Crystal	Case	Functional	Remark	Mean bond length of OH bound to 2 cations (at the polarization's negative face) [Å]	Mean Bader charge of OH bound to 2 cations (at the polarization's negative face) [e]
5-cation-layer unsupported (011) slab of polar Pmn2_1 HfO2	a × b × c = 3.4 × 5.1 × 3.8 Å for indexing, each face covered with 1 HF per 43 Å² surface cell, faces identified by the polarization of the as-cut slab	r2SCAN+rVV10	not checked against measurements; the film left that phase as it relaxed, and what it became depends on the search	2.14	-0.66